crystal; system; functional; remark; result
amorphous phase of HfSiO4; reaction Si-O + H2 → Si-H + H-O of one molecule with one Si-O bond, mean over 3 typical bonds; r2SCAN+rVV10; "this method missed its lab check on reaction energies; a learned potential made the glass; the search is unsure in glasses with a metal; at some sites the attacked bond doesn't fully break"; overall reaction energy from the free gas molecule and guest-free glass to the product (negative if downhill) 1.50 eV
β-Si3N4(0001) with 6.0 NH2 and 6.0 NH per nm²; "reaction N-MoCl4* + NH3 → N-MoCl3(NH2)* + HCl (co-reactant's ligand exchange; following N-H* + MoCl5 → N-MoCl4* + HCl; the grafted Mo is bonded to one N of the surface; one surface proton has also moved), 1.50 nm² cell"; r2SCAN+rVV10; "not checked against measurements; other bonds change too"; "ΔE_rxn from the separated reactants to the separated products 0.69 eV; E_rxn with the gaseous product still adsorbed, relative to the separated reactants -0.04 eV; energy of desorption of the gaseous product 0.73 eV"
decomposition of surface-bound H2 to 2 surface-bound hydrogen atoms on the Ni(111) facet; -; r2SCAN+rVV10//rev-vdW-DF2; not checked against measurements; surface reaction energy ΔE, each adsorbate in its own cell -0.85 eV
a-Al2O3 (7.2 OH/nm²); "reaction O-H* + MoO2Cl2 → O-MoO2Cl* + HCl at a full inhibitor layer of butylamine (bound by BuNH2 + OH* → C4H10N* + H2O; 3.6 per nm²), 1.11 nm² cell"; r2SCAN+rVV10; "not checked against measurements; one patch of a glass that a learned potential made; the separated products may be too high; the slab has a lower form"; ΔE_rxn (separated reactants → separated products) -0.29 eV